{"formula": "amorphous SiO2 with 4.1 OH per nm²", "case": "pivalic acid adsorbed, 1.45 nm² cell, gas at 10 Pa", "xc": "transition-state theory on HSE06-D3(BJ)//r2SCAN+rVV10", "remark": "not checked against measurements; one patch of a glass that a learned potential made; the slab has a lower form", "log10 of the equilibrium fractional coverage by the intact molecule at 250 °C, ignoring reactions": -2.2}
{"formula": "a-Si₃N₄ with 4.3 NH₂/nm² and 4.3 NH/nm²", "case": "methoxo(methyl)bis(methylcyclopentadienyl)hafnium adsorbed on a full inhibitor layer of acetic acid (bound by AcOH + NH2* → C2H3O2* + NH3; 4.3 per nm²), less one molecule per cell,, at a gas pressure of 10 Pa, in a 1.16 nm² simulation cell", "xc": "transition-state theory on r2SCAN+rVV10", "remark": "not checked against measurements; one patch of a glass that a learned potential made; the slab has a lower form; with estimated vibrations", "log10 of the equilibrium fractional coverage by the intact molecule at 250 °C, ignoring reactions": -5.5}
{"formula": "clean (110) facet of W", "case": "FC6H4NH2 adsorbed, at a gas pressure of 10 Pa, in a 1.13 nm² simulation cell", "xc": "transition-state theory on r2SCAN+rVV10", "log10 of the equilibrium fractional coverage by the intact molecule at 250 °C, ignoring reactions": 0.0}
{"formula": "OH-terminated amorphous Al₂O₃ (7.2 OH nm⁻²)", "case": "MoO2Cl2 adsorbed on a full inhibitor layer of methanethiol (bound by MeSH + OH* → CH3S* + H2O; 4.5 per nm²), less one molecule per cell,, at a gas pressure of 10 Pa, in a 1.11 nm² simulation cell", "xc": "transition-state theory on rev-vdW-DF2//r2SCAN+rVV10", "remark": "not checked against measurements; one patch of a glass that a learned potential made; the slab has a lower form; with estimated vibrations", "log10 of the equilibrium fractional coverage by the intact molecule at 400 °C, ignoring reactions": -5.9}
{"formula": "clean (0001) facet of Ru", "case": "(cyclopentadienyl)trimethoxohafnium adsorbed on a full inhibitor layer of bis(dimethylamino)dimethylsilane (bound by SiMe2(NMe2)2 → SiC6H17N2* + ½ H2; 1.9 per nm²), less one molecule per cell,, at a gas pressure of 10 Pa, in a 1.57 nm² simulation cell", "xc": "transition-state theory on rev-vdW-DF2//r2SCAN+rVV10", "remark": "not checked against measurements; with estimated vibrations", "log10 of the equilibrium fractional coverage by the intact molecule at 250 °C, ignoring reactions": -5.2}
{"formula": "OH-terminated amorphous HfO₂ (6.7 OH nm⁻²)", "case": "1,3-dimethylimidazol-2-ylidene adsorbed, at a gas pressure of 10 Pa, in a 1.19 nm² simulation cell", "xc": "transition-state theory on ωB97M-V//r2SCAN+rVV10", "remark": "not checked against measurements; one patch of a glass that a learned potential made", "log10 of the equilibrium fractional coverage by the intact molecule at 250 °C, ignoring reactions": 0.0}